HSE06 on r²SCAN geometries gives an O atom (bonded to 1 In, 1 Ga and 2 Zn; 2.70 Å from the defect) at an O vacancy holding one H (charge +1; as H on metal; the missing O was bonded to 1 In and 2 Zn; nearest metals Zn at 2.0 Å, In at 2.1 Å, Zn at 2.3 Å, Ga at 2.8 Å and Ga at 3.0 Å) in amorphous form of InGaZnO4 (remark: such values missed their lab check; a learned potential made the glass) a quadrupole coupling C_Q of ¹⁷O of -3.02 MHz.